First-principles data

Boltzmann equation in PET-MAD, on a structure that the potential relaxed and DFT didn't predicts that tungsten dioxide in P63/mmc, no. 194 (temperature: 300) has a mean lattice thermal conductivity at 300 K by the Boltzmann equation in a learned potential of 87.83 W/(m K), a mean lattice thermal conductivity with one isotope of each element at 300 K by the Boltzmann equation in a learned potential of 89.76 W/(m K), a mean width of the phonons, as a share of their frequency, at 300 K by the Boltzmann equation in a learned potential of 0.6 %, a share of the lattice thermal conductivity that is tunnelling between modes at 300 K by the Boltzmann equation in a learned potential of 0.0 %, a share of the heat-carrying phonons' scattering that is by four-phonon collisions at 300 K by the Boltzmann equation in a learned potential of 3 % and a free path beyond which half of the heat is carried at 300 K by the Boltzmann equation in a learned potential of 224.1 nm.
Boltzmann equation in PET-MAD, on a structure that the potential relaxed and DFT didn't predicts that BaScSiP3 in Cmcm, no. 63 (temperature: 300) has a mean lattice thermal conductivity at 300 K by the Boltzmann equation in a learned potential of 3.81 W/(m K), a lattice thermal conductivity in its best direction at 300 K by the Boltzmann equation in a learned potential of 6.32 W/(m K), a lattice thermal conductivity in its worst direction at 300 K by the Boltzmann equation in a learned potential of 1.95 W/(m K), a ratio of the best direction's lattice thermal conductivity to the worst's at 300 K by the Boltzmann equation in a learned potential of 3.23, a mean lattice thermal conductivity with one isotope of each element at 300 K by the Boltzmann equation in a learned potential of 3.83 W/(m K) and a mean width of the phonons, as a share of their frequency, at 300 K by the Boltzmann equation in a learned potential of 1.7 %.
Boltzmann equation in PET-MAD (on a structure that the potential relaxed and DFT didn't) predicts that LiTaSe2 in P63/mmc, no. 194 (temperature: 300) has a mean lattice thermal conductivity at 300 K by the Boltzmann equation in a learned potential of 8.30 W/(m K), a lattice thermal conductivity in its best direction at 300 K by the Boltzmann equation in a learned potential of 10.80 W/(m K), a lattice thermal conductivity in its worst direction at 300 K by the Boltzmann equation in a learned potential of 3.40 W/(m K), a ratio of the best direction's lattice thermal conductivity to the worst's at 300 K by the Boltzmann equation in a learned potential of 3.16, a mean lattice thermal conductivity with one isotope of each element at 300 K by the Boltzmann equation in a learned potential of 8.60 W/(m K) and a mean width of the phonons, as a share of their frequency, at 300 K by the Boltzmann equation in a learned potential of 2.3 %.
Boltzmann equation in PET-MAD, on a structure that the potential relaxed and DFT didn't predicts that Cs2HfP2 in Ibam, no. 72 (temperature: 300) has a mean lattice thermal conductivity at 300 K by the Boltzmann equation in a learned potential of 0.93 W/(m K), a lattice thermal conductivity in its best direction at 300 K by the Boltzmann equation in a learned potential of 1.91 W/(m K), a lattice thermal conductivity in its worst direction at 300 K by the Boltzmann equation in a learned potential of 0.33 W/(m K), a ratio of the best direction's lattice thermal conductivity to the worst's at 300 K by the Boltzmann equation in a learned potential of 5.83, a mean lattice thermal conductivity with one isotope of each element at 300 K by the Boltzmann equation in a learned potential of 0.93 W/(m K) and a mean width of the phonons, as a share of their frequency, at 300 K by the Boltzmann equation in a learned potential of 3.4 %.
Boltzmann equation in PET-MAD, on a structure that the potential relaxed and DFT didn't gives Cs3ReN3 in C2/m, no. 12 (temperature: 300) a mean lattice thermal conductivity at 300 K by the Boltzmann equation in a learned potential of 0.55 W/(m K), a lattice thermal conductivity in its best direction at 300 K by the Boltzmann equation in a learned potential of 0.74 W/(m K), a lattice thermal conductivity in its worst direction at 300 K by the Boltzmann equation in a learned potential of 0.39 W/(m K), a ratio of the best direction's lattice thermal conductivity to the worst's at 300 K by the Boltzmann equation in a learned potential of 1.91, a mean lattice thermal conductivity with one isotope of each element at 300 K by the Boltzmann equation in a learned potential of 0.56 W/(m K) and a mean width of the phonons, as a share of their frequency, at 300 K by the Boltzmann equation in a learned potential of 6.1 %.
Boltzmann equation in PET-MAD, on a structure that the potential relaxed and DFT didn't predicts that RbLaF4 in P4/mmm, no. 123 (temperature: 300) has a mean lattice thermal conductivity at 300 K by the Boltzmann equation in a learned potential of 3.91 W/(m K), a lattice thermal conductivity in its best direction at 300 K by the Boltzmann equation in a learned potential of 4.49 W/(m K), a lattice thermal conductivity in its worst direction at 300 K by the Boltzmann equation in a learned potential of 2.75 W/(m K), a ratio of the best direction's lattice thermal conductivity to the worst's at 300 K by the Boltzmann equation in a learned potential of 1.63, a mean lattice thermal conductivity with one isotope of each element at 300 K by the Boltzmann equation in a learned potential of 3.91 W/(m K) and a mean width of the phonons, as a share of their frequency, at 300 K by the Boltzmann equation in a learned potential of 4.0 %.
Boltzmann equation in PET-MAD, on a structure that the potential relaxed and DFT didn't gives spinel MgSc2Se4 in Fd-3m (temperature: 300, grain: 50) a mean lattice thermal conductivity at 300 K by the Boltzmann equation in a learned potential of 7.34 W/(m K), a lattice thermal conductivity in its best direction at 300 K by the Boltzmann equation in a learned potential of 7.34 W/(m K), a lattice thermal conductivity in its worst direction at 300 K by the Boltzmann equation in a learned potential of 7.34 W/(m K), a ratio of the best direction's lattice thermal conductivity to the worst's at 300 K by the Boltzmann equation in a learned potential of 1.00, a mean lattice thermal conductivity with one isotope of each element at 300 K by the Boltzmann equation in a learned potential of 7.55 W/(m K) and a mean width of the phonons, as a share of their frequency, at 300 K by the Boltzmann equation in a learned potential of 1.0 %.
Boltzmann equation in PET-MAD, on a structure that the potential relaxed and DFT didn't gives AgRhC2O6 in R-3, no. 148 (temperature: 300) a mean lattice thermal conductivity at 300 K by the Boltzmann equation in a learned potential of 3.58 W/(m K), a lattice thermal conductivity in its best direction at 300 K by the Boltzmann equation in a learned potential of 4.43 W/(m K), a lattice thermal conductivity in its worst direction at 300 K by the Boltzmann equation in a learned potential of 1.89 W/(m K), a ratio of the best direction's lattice thermal conductivity to the worst's at 300 K by the Boltzmann equation in a learned potential of 2.34, a mean lattice thermal conductivity with one isotope of each element at 300 K by the Boltzmann equation in a learned potential of 3.60 W/(m K) and a mean width of the phonons, as a share of their frequency, at 300 K by the Boltzmann equation in a learned potential of 2.2 %.
Boltzmann equation in PET-MAD, on a structure that the potential relaxed and DFT didn't predicts that NaMg4Ag3Sb4 in P-42m, no. 111 (temperature: 300) has a mean lattice thermal conductivity at 300 K by the Boltzmann equation in a learned potential of 0.83 W/(m K), a lattice thermal conductivity in its best direction at 300 K by the Boltzmann equation in a learned potential of 0.84 W/(m K), a lattice thermal conductivity in its worst direction at 300 K by the Boltzmann equation in a learned potential of 0.82 W/(m K), a ratio of the best direction's lattice thermal conductivity to the worst's at 300 K by the Boltzmann equation in a learned potential of 1.02, a mean lattice thermal conductivity with one isotope of each element at 300 K by the Boltzmann equation in a learned potential of 0.83 W/(m K) and a mean width of the phonons, as a share of their frequency, at 300 K by the Boltzmann equation in a learned potential of 6.7 %.
Boltzmann equation in PET-MAD, on a structure that the potential relaxed and DFT didn't gives CdS2 in Pnnm, no. 58 (temperature: 300, grain: 50) a mean lattice thermal conductivity at 300 K by the Boltzmann equation in a learned potential of 3.03 W/(m K), a lattice thermal conductivity in its best direction at 300 K by the Boltzmann equation in a learned potential of 3.60 W/(m K), a lattice thermal conductivity in its worst direction at 300 K by the Boltzmann equation in a learned potential of 2.62 W/(m K), a ratio of the best direction's lattice thermal conductivity to the worst's at 300 K by the Boltzmann equation in a learned potential of 1.37, a mean lattice thermal conductivity with one isotope of each element at 300 K by the Boltzmann equation in a learned potential of 3.05 W/(m K) and a mean width of the phonons, as a share of their frequency, at 300 K by the Boltzmann equation in a learned potential of 3.8 %.
Boltzmann equation in PET-MAD, on a structure that the potential relaxed and DFT didn't predicts that Mg2TiSnO6 in R3 (temperature: 300) has a mean lattice thermal conductivity at 300 K by the Boltzmann equation in a learned potential of 10.59 W/(m K), a lattice thermal conductivity in its best direction at 300 K by the Boltzmann equation in a learned potential of 10.94 W/(m K), a lattice thermal conductivity in its worst direction at 300 K by the Boltzmann equation in a learned potential of 9.91 W/(m K), a ratio of the best direction's lattice thermal conductivity to the worst's at 300 K by the Boltzmann equation in a learned potential of 1.10, a mean lattice thermal conductivity with one isotope of each element at 300 K by the Boltzmann equation in a learned potential of 10.77 W/(m K) and a mean width of the phonons, as a share of their frequency, at 300 K by the Boltzmann equation in a learned potential of 1.4 %.
Boltzmann equation in PET-MAD, on a structure that the potential relaxed and DFT didn't gives BaZn2N2 in P-3m1 (temperature: 300) a mean lattice thermal conductivity at 300 K by the Boltzmann equation in a learned potential of 3.84 W/(m K), a lattice thermal conductivity in its best direction at 300 K by the Boltzmann equation in a learned potential of 3.89 W/(m K), a lattice thermal conductivity in its worst direction at 300 K by the Boltzmann equation in a learned potential of 3.75 W/(m K), a ratio of the best direction's lattice thermal conductivity to the worst's at 300 K by the Boltzmann equation in a learned potential of 1.04, a mean lattice thermal conductivity with one isotope of each element at 300 K by the Boltzmann equation in a learned potential of 3.88 W/(m K) and a mean width of the phonons, as a share of their frequency, at 300 K by the Boltzmann equation in a learned potential of 4.8 %.